Calculated properties

- Au2Cr3Pt3 in #65: HSE06 hybrid DFT (remark: not the ground state; doubtful: the cell and its end members may not have kept one structure) energy of mixing ΔE_mix (reference states: Cr3Pt5 and Cr3Au5, both in space group Cmmm) 26.01 meV/atom